r2SCAN+rVV10 run on SnTaS3Se [P3m1, no. 156] finished: average volume per atom = 22 Å³/atom
PBEsol run on Ag2InGaS4 [I-42m, no. 121] finished: formation energy = -0.5 eV atom⁻¹
rMS-RPBEl run on GePdNi2Si2 [P4mm, no. 99] finished: average DOS within approximately ±0.2 eV of the Fermi level = 0.462 states/eV per atom
HSE06 run on KScIn2Br6 [R3, no. 146] finished: calculated lowest direct band-gap energy E_dir = 3.699 eV, arithmetic mean of the Voigt and Reuss shear moduli = 3.14 GPa, Young's modulus E in the Hill approximation = 8.67 GPa, C11 = 19.38 GPa, C12 = 14.86 GPa, C13 = 9.04 GPa
WC run on L12 FePd3 [Pm-3m, no. 221], at 2.5 GPa finished: average DOS within approximately ±0.2 eV of the Fermi level = 0.924 states/eV per atom, ⟨vF⟩ = 2.953 10⁵ m/s, near-EF spin polarization = -49.17 %, highest spin moment of any atom = 3.312 μ_B [measured: FePd3 (Cu3Au type, Pm-3m) at ambient pressure: ordered moment = 2.7 μB (for Fe)]
HSE06 run on SrAlSi2 [P-3m1, no. 164] (remark: doubtful) finished: average DOS within approximately ±0.2 eV of the Fermi level = 0.147 states/eV per atom
OFR2 run on Mg5CdPt4Au2 [I4/mmm], at 15 GPa (remark: doubtful) finished: average DOS within approximately ±0.4 eV of the Fermi level = 0.223 states/eV per atom
SCAN run on NaAu3SnTe4 [P-43m] (remark: doubtful: it includes the strain energy of another functional's geometry) finished: formation energy = -0.1 eV atom⁻¹
PET-OMat-S (machine-learned potential) run on Ti2NbBi [P4/mmm, no. 123] finished: C44 = 46.35 GPa, ν (Hill average) = 0.319, isotropic aggregate VP = 4.466 km/s, speed of sound (shear waves, polycrystal) = 2.302 km/s, θD from the mean sound velocity = 286.5 K
PBEsol run on Fe2PbO4 [Fd-3m, no. 227] (remark: not the ground state) finished: lowest Γ-point phonon frequency excluding acoustic modes (imaginary reported as negative) = 93.65 cm^-1
r2SCAN+D3(BJ) run on Pt3SSe2Te3 [P3m1, no. 156], +2% uniaxial strain along [1-100] finished: average volume per atom = 22 Å³/atom
r2SCAN run on Mg2VO3 [C2/m] finished: conduction-band effective mass = 0.41 m_e
SCAN+rVV10 run on NbVS3Te [P3m1, no. 156] finished: total magnetic moment per atom = 0.1 μ_B/atom
PBEsol run on GdTeCl [P4/nmm, no. 129] (remark: doubtful: the gap is so narrow that the bands may be inverted) finished: harmonic mean of the directional hole effective masses = 0.298 m_e
r2SCAN+D3(BJ) run on HfSnS2Te2 [P3m1], +2% uniaxial strain along [11-20] finished: calculated energy gap = 0.0 eV
PBEsol run on InGa2P2Sb [Cm] finished: lowest Γ-point phonon frequency excluding acoustic modes (imaginary reported as negative) = 59.66 cm^-1, lattice thermal conductivity (κxx + κyy + κzz)/3 at 300 K = 20.36 W/m·K, orientation-averaged phonon thermal conductivity at 300 K for isotopically pure material = 20.78 W/m·K